Simulation summary

With r²SCAN, we obtain for a neutral Ga vacancy in SrGa2Al6 (P4/mmm) (36-atom cell) a mean outward shift of the defect site's first shell of neighbours of -0.002 Å and a largest shift of a host atom of 0.095 Å.
With PBEsol, we obtain for the Ce2 In1 Pd2 (100) surface (No. 127) (7.7 Å slab) a mean distance to the nearest neighbour of 2.925 Å, a distance between the film's outermost nuclei of 6.336 Å and a shortest distance between two atoms of 2.851 Å.
With PBEsol, we obtain for the Mn1 Ni2 (001) surface (No. 141) (5.4 Å slab) a density of states within about 0.2 eV of the Fermi level of 1.315 states/eV per atom and a largest spin moment on one atom of 3.576 μB.
Calculations on Ta substituting for V in ZrNbV4 (F-43m) (1 in 16) with vdW-DF-C09 yield a density of states within about 0.4 eV of the Fermi level of 1.537 states/eV per atom.
Calculations on Cs2CdPb (Cmcm) with PET-OMat-S (machine-learned potential) yield a bulk modulus of 9 GPa.
Calculations on Au2 Ba5 Ga1 (No. 140) with r²SCAN yield a lattice constant a of 8.802 Å and a lattice constant c of 16.09 Å.
Calculations on a neutral Ti-on-V antisite in a sheet of TiV2Se6 (27-atom cell) with HISS (remark: doubtful: this k-mesh is coarse for a metal) yield a work function of 6.1 eV.
With r2SCAN+SOC, we obtain for the Au3 Rh2 Zn4 (0001) surface (No. 164) (8.2 Å slab) a work function of 4.7 eV.
With LDA, we obtain for a (101̄0) slab of Cu2 Mg1 Pd3 (approx. thickness: 7 Å, orientation: {211} (parent cubic basis), substitution: Au for outermost Cu) a theoretical band gap of 0.0 eV.
With PBEsol, we obtain for Ga5 N1 P4 (No. 82) a hole mass (harmonic mean over directions) of 0.251 m_e.
Calculations on the V_Mo× defect (next to 6 C) in C2 Mo3 N2 Nb1 (No. 187) (32-atom simulation cell, with respect to the elemental phases) with mBEEF (remark: doubtful: it includes the strain energy of another functional's geometry) yield a formation energy of 5.9 eV.
Calculations on the V_Co× defect in Co1 Er1 Ga5 (No. 123) (28-atom simulation cell, with respect to the elemental phases) with MACE-MPA-0 (machine-learned potential) yield a formation energy of 1.6 eV.
With HSE06, we obtain for the (100) surface of BaPd2P4 (I4/mmm) (13.6 Å film) a work function of 4.3 eV.
Calculations on Al1 Ba1 Ca1 Pt1 (No. 160) with PBEsol yield an elastic constant C33 of 22.55 GPa, an elastic constant C44 of 4.97 GPa and a Poisson's ratio (Hill average) of 0.386.
Calculations on the (100) surface of Au2Zn2In (P4/mbm) (3.9 Å film) with HISS+SOC yield a work function of 4.5 eV.
With r²SCAN, we obtain for the Mg_Mn defect in Mn1 Pd9 Ti2 (No. 123) (1 of 4 replaced) a substitution energy of -0.4 eV.
Calculations on the As_Al defect in normal spinel nickel aluminum oxide (25% As-doped) with vdW-DF2 yield a density of states within about 0.4 eV of the Fermi level of 0.301 states/eV per atom, a spin polarisation near the Fermi level of -91.81 %, a net spin moment of the cell of 3.963 μB and a largest spin moment on one atom of 1.597 μB.
Calculations on the (10-10) surface of Ca2Pd3Sb (P63/mmc) (9.7 Å film) with HSE06 yield a work function of 2.8 eV.
With PBEsol, we obtain for the fergusonite gadolinium tantalate (010) surface (No. 15) (16.5 Å slab) an ionization potential of 7.0 eV.
With r²SCAN, we obtain for the Co_Ga defect in L12 Fe₃Ga (1 of 8 replaced) a density of states within about 0.4 eV of the Fermi level of 0.551 states/eV per atom, a spin polarisation near the Fermi level of -53.77 %, a net spin moment of the cell of 61.6 μB and a largest spin moment on one atom of 2.676 μB.
With r2SCAN+D3(BJ)-ATM, we obtain for the (101) surface of CaZn4Al2 (I4/mmm) (12.3 Å film) a surface energy of 1.0 J/m2.
Calculations on a (110) slab of lithium metasilicate (Li₂SiO₃) (No. 36) (14.0 Å slab) with r²SCAN yield an ionization potential of 6.1 eV.
Calculations on the (110) surface of Nb4N5 (I4/m) (14.5 Å film) with PBEsol yield a density of states within about 0.2 eV of the Fermi level of 0.208 states/eV per atom.
Calculations on the V_N× defect (site 3 of 3) in Hf5 N5 Ti1 (No. 12) (33-atom simulation cell, with respect to the elemental phases) with PET-OMat-S (machine-learned potential) yield a formation energy of 3.4 eV.
With BEEF-vdW, we obtain for a neutral S vacancy (site 3 of 4) in WSTe (Cm) (24-atom cell) a theoretical widest gap near the Fermi level of 0.318 eV and a theoretical gap between filled and empty levels of 0.318 eV.
With BEEF-vdW, we obtain for Ni1 Rh5 (No. 123) (remark: doubtful: it includes the strain energy of another functional's geometry) a formation energy of 0.0 eV/atom.
Calculations on Cu3 Ni1 Pt1 (No. 44) with MACE-MPA-0 (machine-learned potential) yield a bulk modulus of 162 GPa.
With PBEsol, we obtain for Cu3 Ni1 (No. 166) a density of states within about 0.4 eV of the Fermi level of 0.642 states/eV per atom.
With r2SCAN+D3(BJ), we obtain for the C1 S3 Sc4 (100) surface (No. 139) (5.0 Å slab) (remark: doubtful: it includes the strain energy of another functional's geometry) a surface energy of 0.9 J/m2.
With PET-OMat-S+D3(BJ) (machine-learned potential), we obtain for a neutral Bi-on-Se antisite (site 5 of 6) in KP2BiSe6 (P21) (40-atom cell, from the pure elements) a formation energy of 1.4 eV.
With r²SCAN, we obtain for F substituting for P in chalcopyrite ZnSnP2 (I-42d) (1 in 16) a lattice constant c of 11.12 Å, a mean distance from the doped site to its 4 nearest neighbours of 2.504 Å and a change in volume per atom of -1.585 %.
With r²SCAN, we obtain for the Lu_Y defect in C1 Ir1 Pd1 Y2 (No. 123) (1 of 12 replaced) a lattice constant a of 4.967 Å, a lattice constant c of 3.807 Å, a mean distance from the doped site to its 2 nearest neighbours of 2.446 Å and a change in volume per atom of -0.518 %.